First-principles data

## substitutional gallium (Ga_Hf) near the interface in an amorphous HfO2-on-InGaZnO4 stack, both layers amorphous, 1.7 Å into the amorphous HfO2 from interface 2, at a site bonded to 6 O
TASK results
remark: one site in one model; a metastable level in HSE06; involves a charge at which the stack's own anions bond to each other; the same calculation in HSE06 missed its lab check
+1/0 trap level above the valence band edge of amorphous InGaZnO4: 1.03 eV

## O-deficient site (V_O) with added N close to the a-SiO2/a-InGaZnO4 interface, 6.3 Å into the amorphous InGaZnO4 from interface 2
HISS results
remark: one site in one model; includes a wider rearrangement of the stack; an unsure charge correction; its depth differs with its charge; the same calculation in HSE06 missed its lab check
+5/+4 trap level above the valence band edge of amorphous InGaZnO4: 1.98 eV
+4/+3 trap level above the valence band edge of amorphous InGaZnO4: 2.46 eV

## Zn on Al's site near the interface of amorphous Al2O3 on amorphous InGaZnO4, 0.0 Å into the amorphous InGaZnO4 from interface 1, at a site bonded to 5 O
HISS results
remark: one site in one model; involves a charge at which the stack's own anions bond to each other; the same calculation in HSE06 missed its lab check
+1/-1 trap level above the valence band edge of amorphous InGaZnO4: 2.11 eV